Computed values

DFT-LDA predicts that MgBa₂TeO₆ in Fm3̄m, #225 has an electron band mass of 0.34 m₀. GGA-PBEsol predicts that LiCsS₂ in Imm2, #44 has an electron band mass of 0.85 m₀. mBJ predicts that AgKO in P4/nmm, #129 has an electron band mass of 0.54 m₀. LAK gives CuRb₅O₂Te in P4/mmm, #123 an electron band mass of 0.68 m₀.